DFT results

HSE06 run on tetragonal BeMgSi2As4 (I-4, #82), -1% biaxial strain in the (001) plane finished: calculated bandgap = 1.81 eV
HSE12 run on monoclinic Lu6O3N2 (C2/m, #12), +0.75% biaxial strain in the (100) plane finished: calculated bandgap = 0.00 eV
HSE06 run on trigonal PbSbAsO6 (P312, #149) finished: calculated bandgap = 3.44 eV
PBEsol run on ScRuZn5 (P4/mmm), +1.2% biaxial strain in the (001) plane finished: calculated bandgap = 0.00 eV
r2SCAN+rVV10 run on trigonal NbZrI6 (P-31m, #162), on the lattice of ZrVI6 (remark: doubtful: a missing or small moment may come from starting with too little spin, or none) finished: calculated bandgap = 0.00 eV
r2SCAN run on rhombohedral AuSbSn (R-3m, #166) (remark: doubtful: it relaxed to a cell whose proportions differ from the given one's by over 8%) finished: calculated bandgap = 0.00 eV
HSE06 run on hexagonal FeNb6Sb2 (P-62m, #189), on the lattice of Zr6FeSb2 finished: calculated bandgap = 0.00 eV
M05 run on orthorhombic magnesium gallium oxide (Pnma, #62), +2.25% shear strain between [100] and [010] finished: calculated bandgap = 5.74 eV
HSE06 run on trigonal Ti2ScCaBa2O9 (P-3m1, #164) finished: calculated bandgap = 0.00 eV
HSE06 run on Ag2ZnSnS4 (I-42m), at 6 GPa finished: calculated bandgap = 1.56 eV
PBEsol run on orthorhombic AgNiRu2Co2 (Amm2, #38) finished: calculated bandgap = 0.00 eV
HSE06 run on orthorhombic ordered Al0.5Ga0.5 (Cmcm, #63) (remark: doubtful: it relaxed to a cell whose proportions differ from the given one's by over 8%) finished: calculated bandgap = 0.00 eV